DFT results

| formula | system | method | remark | Bader atomic charge Q(Ne) [e] | maximum atomic displacement of the glass [Å] | glass strain energy [eV] |
|---|---|---|---|---|---|---|
| Si4O5N2 in the amorphous state | one Ne atom, static geometry at the minimum-energy site of one simulation cell, centre 2.91 Å from the closest atom of the guest-free glass, closest contact Ne···O = 2.93 Å | r2SCAN+rVV10 | a learned potential made the glass | -0.02 | 0.02 | 0.00 |
| HfO2 in the amorphous state | one Ne atom, at the transition state in the bottleneck of one simulation cell, within a ring of 4 Hf and 4 O, centered 1.37 Å from the nearest atom of the unperturbed glass, shortest contact Ne···O 2.12 Å | r2SCAN+rVV10 | a learned potential made the glass; bonds of the glass change | -0.06 | 0.94 | 1.62 |
| silicon oxycarbide (amorphous, 9 at% C, 0 at% H, model formula Si42C10O64) | one Ne atom, saddle point at the diffusion bottleneck in one simulation cell, ring of 6 Si + 1 C + 5 O, center 1.73 Å from the nearest unperturbed host atom, closest contact d(Ne–O) = 2.27 Å | r2SCAN+rVV10 | the glass is a bond-switching model | -0.04 | 0.56 | 0.45 |
| B- and P-doped silica glass with B:P:Si = 3:2:14 (simulated as Si28B6P4O75) | one Ne atom, static geometry at the minimum-energy site of one simulation cell, centre 2.83 Å from the closest atom of the guest-free glass, closest contact Ne···O = 2.86 Å | r2SCAN+rVV10 | the glass is a bond-switching model | -0.02 | 0.03 | 0.00 |
| Al2O3 in the amorphous state | one Ne atom, at the transition state in the bottleneck of one simulation cell, within a ring of 4 Al and 4 O, centered 1.62 Å from the nearest atom of the unperturbed glass, shortest contact Ne···O 2.19 Å | r2SCAN+rVV10 | a learned potential made the glass; bonds of the glass change | -0.09 | 0.83 | 1.07 |
| amorphous SiCN:H with a hydrogen content of 39 at.% (simulation cell Si36N22C28H54) | one Ne atom, static geometry at the minimum-energy site of one simulation cell, centre 2.33 Å from the closest atom of the guest-free glass, closest contact Ne···H = 2.34 Å | r2SCAN+rVV10 | the glass is a bond-switching model | -0.02 | 0.03 | 0.00 |
| amorphous SiO2 of low density | one Ne atom, at one cell's lowest site, centred 3 Å from the nearest atom of the undisturbed glass, closest contact Ne to O 3.01 Å, at rest | r2SCAN+rVV10 | the glass is a bond-switching model | -0.01 | 0.02 | 0.00 |
| amorphous Si2N2O | one Ne atom, at one cell's bottleneck, in a ring of 5 Si, 4 N and 1 O atoms, centred 1.61 Å from the nearest atom of the undisturbed glass, closest contact Ne to O 2.12 Å, at the transition state | r2SCAN+rVV10 | a learned potential made the glass | -0.08 | 0.50 | 0.94 |
| hydrogenated silicon nitride glass (SiN:H, H atomic fraction 20%) represented by Si44N62H26 | one Ne atom, transition-state geometry, bottleneck of one supercell, Si8N8 ring, centered 1.87 Å from the nearest atom of the pristine host, shortest guest–host distance 2.12 Å for Ne···H | r2SCAN+rVV10 | the glass is a bond-switching model; the barrier is only a lower bound for its path; the top is approximate, as no saddle converged | -0.06 | 0.41 | 0.36 |
| Si3N4 in the amorphous state | one Ne atom, static geometry at the minimum-energy site of one simulation cell, centre 2.69 Å from the closest atom of the guest-free glass, closest contact Ne···N = 2.72 Å | r2SCAN+rVV10 | a learned potential made the glass | -0.05 | 0.06 | 0.01 |
| amorphous organosilicate dielectric (SiCOH) containing one -CH3 group per silicon atom (simulated as Si22C22O33H66) | one Ne atom, saddle point at a single cell's diffusion bottleneck, whose center is 1.57 Å from the closest atom of the guest-free glass, closest contact d(Ne–H) = 2.44 Å | r2SCAN+rVV10 | the glass is a bond-switching model; what the saddle joins is unconfirmed; the barrier is only a lower bound for its path; one of the path's saddles is unconfirmed, so the barrier may be too low | -0.02 | 1.04 | 0.20 |
| fluorine-doped silicate glass (SiOF) with 7 at% F (Si36F8O68 supercell) | one Ne atom, static geometry at the minimum-energy site of one simulation cell, centre 2.92 Å from the closest atom of the guest-free glass, closest contact Ne···O = 2.94 Å | r2SCAN+rVV10 | the glass is a bond-switching model | -0.02 | 0.02 | 0.00 |